Simulation summary

Within r²SCAN ΔSCF, a metal with a share of the trapped electrons at an O vacancy holding one H (charge -1; with two electrons trapped on metals) in amorphous InGaZnO4 (remark: not checked against measurements; a learned potential made the glass; without the cell's charged background, about 0.2 eV higher per unit of positive charge; some sites may ionize in a larger cell; some sites aren't minima in HSE06; some sites include a lasting rearrangement of the glass; most sites are probably less stable than at charge +1) is found to have a ΔE_B(Ga 2p) relative to the Ga average in the defect-free film (mean of 25 sites where the atom is Ga) of -0.53 eV, a lowest Ga 2p chemical shift from the mean gallium binding energy in the defect-free film (25 sites where the atom is gallium) of -1.06 eV, an E_b(Ga 2p, highest of 25 Ga sites) − E_b(Ga 2p, defect-free film mean) of -0.01 eV, a ΔE_B(In 3d) relative to the In average in the defect-free film (mean of 36 sites where the atom is In) of -0.40 eV, a lowest In 3d chemical shift from the mean indium binding energy in the defect-free film (36 sites where the atom is indium) of -1.02 eV and an E_b(In 3d, highest of 36 In sites) − E_b(In 3d, defect-free film mean) of 0.39 eV.